First-principles data

Compound	Symmetry	Theory	Average volume per atom [Å^3/atom]
rhombohedral NaVN2	R-3m	DFT-r2SCAN	10.2